Simulation summary

We ran SevenNet-l3i5+D3(BJ) (machine-learned potential) on B1 SrS and found that its longitudinal sound velocity vl (polycrystalline) is 4.947 km/s, its shear sound speed (polycrystalline) is 2.773 km/s and its elastic Debye temperature θD is 306.8 K.
When Ni4N (space group P-43m) (+1% biaxial strain in the (001) plane) is calculated with LAK, the theoretical Eg is 0.0 eV.
When anti-CdI2-type Ti2O (space group P-3m1) is calculated with SevenNet-0 (machine-learned potential), the mean atomic volume is 12 Å³/atom.
When TiRuO3 (space group R-3) is calculated with r²SCAN, the ΔE relative to R3c is 107.0 meV/atom.
When HfAl2SrO6 (space group R32) is calculated with SCAN (remark: doubtful: it includes the strain energy of another functional's geometry), the heat of formation is -3.4 eV atom⁻¹.
When Bi2Pt2Te5 (space group P-3m1) is calculated with MS2, the theoretical Eg is 0.0 eV.
We ran GLLB-SC on Al3B5N8 (space group Cm) (+1% uniaxial strain along [100]) and found that its CBM effective mass is 0.43 m₀.
We ran PBEsol on B1 InAs (+0.8% biaxial strain in the (111) plane) and found that its density of electronic states g(E) within roughly 0.2 eV on either side of the Fermi level is 0.561 states/eV per atom, its average electron speed at the Fermi level is 8.485 10⁵ m/s, its energy relative to the unstrained structure is 0.882 meV/atom and its average in-plane stress (σxx + σyy)/2 (tensile > 0) is 0.729 GPa.